Task: estimate the RPBE result for Ti solute diffusion along the fcc-Rh Σ7 (321)/[-111] symmetric tilt GB (remark: the same calculation in r2SCAN missed its lab check).
Answer: segregation energy from its most stable site in bulk Rh (negative if bound) -0.03 eV